First-principles data

Ba5SrTe6 in C2/m, at 300 K by r2SCAN+rVV10 → frequency below which heat is carried (50%) 46 cm-1, frequency below which heat is carried (90%) 79 cm-1
EuKMo2O8 in P-1, No. 2, for T = 300 K by r²SCAN → frequency below which heat is carried (50%) 44 cm-1, frequency below which heat is carried (90%) 239 cm-1